DFT results

Calculations on B in an interstitial site at an edge ⟨a⟩ dislocation on the prismatic plane of Zr (P6_3/mmc) (b = 1/3⟨11-20⟩, ξ ∥ [0001], gliding on (1-100), periodic images of the defect 10.2 Å apart along the line) with GGA-PBEsol yield a shortest interatomic distance to B at the core of 2.31 Å, a net charge of B at the dislocation core from Löwdin population analysis of -0.79 e, a distance from the dislocation core center to the most stable site of 4.0 Å and an excess Voronoi volume of its most stable site in the clean dislocation core of 3.5 %.

With r²SCAN, we obtain for substitutional B on the Ga site at a pure-edge threading dislocation (b = a) in GaN (P6_3mc) (Burgers vector 1/3⟨11-20⟩, line along [0001], glide plane (1-100), core structure: 8 ring, one defect per 10.4 Å of line) a dNN(B) at the dislocation core, q = 0 of 1.41 Å, a Löwdin charge on B at the dislocation core in charge state 0 of 0.36 e, a separation between the most favourable binding site and the centre of the dislocation core in charge state 0 of 1.1 Å and a ΔV/V (Voronoi) of its most favorable site in the clean core (q = 0) of 6.8 %.

With r²SCAN, we obtain for boron interstitial at the 90° Shockley partial in C (Fd-3m) (Burgers vector 1/6⟨112⟩, line along ⟨110⟩, glide plane (111), core structure: glide set, with the double-period reconstruction, one defect per 10.1 Å of line) a dNN(B) at the dislocation core, q = 0 of 1.54 Å, a Löwdin charge on B at the dislocation core in charge state 0 of 0.06 e, a separation between the most favourable binding site and the centre of the dislocation core in charge state 0 of 2.2 Å and a ΔV/V (Voronoi) of its most favorable site in the clean core (q = 0) of -3.5 %.

Calculations on B_i at the Si-terminated core of the 30° Shockley partial of a basal-plane dislocation in SiC (P6_3mc) (4H polytype, Burgers vector 1/3⟨1-100⟩, line along ⟨11-20⟩, glide plane (0001), core structure: glide set, with its core atoms paired along the line, one defect per 12.3 Å of line) with r²SCAN yield a dNN(B) at the dislocation core, q = +1 of 1.42 Å, a Löwdin charge on B at the dislocation core in charge state +1 of 0.21 e, a separation between the most favourable binding site and the centre of the dislocation core in charge state +1 of 2.9 Å and a ΔV/V (Voronoi) of its most favorable site in the clean core (q = +1) of 5.1 %.